r2SCAN run on PdAg2F5 [C2/c] finished: energy offset ΔE to the next same-spin valence band = 0.28 eV